## ordered LaIr2Sn0.5Si1.5 [P-4m2], 193Ir Mössbauer effect
r2SCAN results
average isomer shift relative to Ir metal: 0.44 mm/s

## Mg3P2 (trimagnesium diphosphide) [Ia-3]
r2SCAN results
P 3p electron count per atom (filled states): 5.1
P 3p-band center vs. VBM (occupied states): -1.65 eV

## Zr6Pd5Au [C2/m]
r2SCAN results
absorptive part of the interband relative permittivity at 0.5 eV: 91
absorptive part of the interband relative permittivity at 0.75 eV: 62
absorptive part of the interband relative permittivity at 1 eV: 45
absorptive part of the interband relative permittivity at 1.25 eV: 29
absorptive part of the interband relative permittivity at 1.5 eV: 20
absorptive part of the interband relative permittivity at 2 eV: 12

## CaPt5As [P4/mmm]
r2SCAN results
absorptive part of the interband relative permittivity at 0.5 eV: 18
absorptive part of the interband relative permittivity at 0.75 eV: 22
absorptive part of the interband relative permittivity at 1 eV: 26
absorptive part of the interband relative permittivity at 1.25 eV: 32
absorptive part of the interband relative permittivity at 1.5 eV: 37
absorptive part of the interband relative permittivity at 2 eV: 30

## Ta2NiTe6 [C2/m]
r2SCAN+rVV10 results
ħω_p: 1.80 eV
root-mean-square Fermi velocity: 3.41 ×10⁵ m/s
bulk resistivity × electron mean free path: 55.9 ×10⁻¹⁶ Ω m²
minimum plasma frequency: 0.57 eV
maximum Drude plasma frequency: 2.76 eV
best-axis ρλ: 25.7 ×10⁻¹⁶ Ω m²

## AgGaGe2O6 [C2/c]
r2SCAN results
B/G ratio: 2.51
v_l: 4.26 km/s
S-wave velocity V_S: 2.17 km/s
average acoustic velocity: 2.43 km/s
θ_Debye: 301 K
minimum phonon thermal conductivity: 0.83 W m-1 K-1

## Ti2AuZn [Pmmm]
r2SCAN results
real part ε_1 of the complex permittivity for 633 nm light: -0.25
imaginary part of the relative permittivity at 633 nm: 15

## Ba5LaIn6 [Immm]
r2SCAN results
partial DOS of Ba 5d states at E_F per eV and Ba atom: 0.45
partial DOS of La 5d states at E_F per eV and La atom: 0.80
partial DOS of La 4f states at E_F per eV and La atom: 0.081
partial DOS of In 5s states at E_F per eV and In atom: 0.042
partial DOS of In 5p states at E_F per eV and In atom: 0.61